ZrNI on WSi2N4 was studied in r²SCAN+rVV10 with HSE06 band edges, where its conduction band offset ΔE$_c$ (positive if lower in WSi$_2$N$_4$) equals -1.23 eV.
Within r²SCAN+rVV10 with HSE06 band edges, WSeTe on InSe is found to have a conduction band offset ΔE$_c$ (positive if lower in InSe) of 0.838 eV.